Simulation summary

1. Al2N6NbW3 [P1, triclinic], neutral interstitial C atom, 36-atom supercell, referenced to the pure elements: r²SCAN energy of formation 1.13 eV
2. ordered Ta0.5Nb0.5Mo6 [R-3, rhombohedral]: PET-OMat-S (machine-learned potential) VRH shear modulus G 101.6 GPa, modulus of elasticity (Hill average) 267.1 GPa, single-crystal elastic constant C11 370.6 GPa, single-crystal elastic constant C12 167.5 GPa, single-crystal elastic constant C13 183.5 GPa, single-crystal elastic constant C33 346.1 GPa
3. As2CsInMg [C2/m, monoclinic], neutral vacant As site (5-fold site), 30-atom supercell, referenced to the pure elements: LDA (remark: doubtful: it includes the strain energy of another functional's geometry) energy of formation 2.45 eV
4. CHf2 [Fd-3m, cubic], Nb substituting for Hf, on 1 of 32 sublattice sites: GGA-PBEsol DOS within ~0.4 eV of E_F 0.409 states/eV per atom
5. Ti4Cu2O [Fd-3m]: GGA-PBEsol ΔE_f -0.95 eV atom⁻¹
6. Au4Nb [I4/m, tetragonal]: r²SCAN a-axis lattice constant 6.413 Å, lattice parameter c 4.231 Å, density 16.81 g/cm³, average nearest-neighbour interatomic distance 2.847 Å, average distance d_avg from Nb to the 12 nearest atoms 2.897 Å
7. MgPd4Pt4 [I4/mmm, tetragonal]: GGA-PBEsol (remark: without LO-TO splitting) highest phonon wavenumber at q = 0 (without LO–TO splitting) 287 1/cm
8. AgBr4H2Rb [I222, orthorhombic], (010) surface, film 12.1 angstroms in thickness: HLE16 computed bandgap energy 4.95 eV
9. BaCa4Sr4 [I4/mmm, tetragonal], neutral Ba on the Sr site, supercell size: 27 atoms: r²SCAN avg. 1NN radial relaxation around the defect (+ outward, − inward) 0.024 Å, maximum host-atom displacement 0.044 Å
10. ordered MoS1.2Se0.8 [Cm, monoclinic]: HSE06+D3(BJ) (remark: doubtful: it includes the strain energy of another functional's geometry) ΔE_f -0.93 eV atom⁻¹
11. YNi6Ge6 [P-31m], neutral Ge vacancy (site 1 of 3), 39-atom cell, from the pure elements: HSE (remark: doubtful: it includes the strain energy of another functional's geometry) energy of formation 1.47 eV
12. YWN3 [Ama2], (100) surface, 3.7 Å film: HSE E_surf 1.21 J/m^2
13. In2MnS6Zr2 [C2/m, monoclinic], neutral vacant Zr site, 33-atom supercell, referenced to the pure elements: r²SCAN (remark: not the ground state) energy of formation 6.65 eV
14. AgSr2 [C2/m, monoclinic], (001) surface, film 15.0 angstroms in thickness: PET-OMAD-S (machine-learned potential) E_surf 0.33 J/m^2
15. Cu6Pt [I4/mmm, tetragonal], neutral interstitial C atom, Pt-rich case, periodic cell with 35 atoms: r²SCAN+SOC (remark: doubtful: it includes the strain energy of another functional's geometry) energy of formation 2.01 eV
16. Mg3N2 [R-3c, rhombohedral], (11-20) surface, film 5.4 angstroms in thickness: GGA-PBEsol IP 2.95 eV